According to r2SCAN on r2SCAN+rVV10 geometries, a free-standing (001) film of 6 cation layers cut from polar orthorhombic (Pca21) Hf0.5Zr0.5O2 (polar axis c, Hf and Zr in alternate planes, 1×2 cell, with 2 × (OH⁻ added on the positive face and H⁺ added on the negative face), doped with 1 La for Hf and 1 interstitial H per 53 Å² cell, dopants in the outermost cation layer at the polarization's positive face) (remark: not checked against measurements; sensitive to the arrangement of H) has a vacuum-level step change ΔΔE_vac (doped minus undoped, positive minus negative side of the polarisation) of -0.54 eV. At the LDA on r2SCAN+rVV10 geometries level, a free-standing Hf0.5Zr0.5O2 slab (parent phase: polar orthorhombic Pca21, orientation: (001), cation layers: 6) (polar axis c, Hf and Zr in alternate planes, 1×2 cell, with 2 × (OH⁻ added on the positive face and H⁺ added on the negative face), doped with 2 Gd for Hf and 1 O vacancy per 53 Å² cell, dopants in the outermost cation layer at the polarization's positive face) (remark: not checked against measurements; includes a lasting rearrangement of the host; sensitive to the arrangement of H) shows a vacuum-level step change ΔΔE_vac (doped minus undoped, positive minus negative side of the polarisation) of -0.02 eV.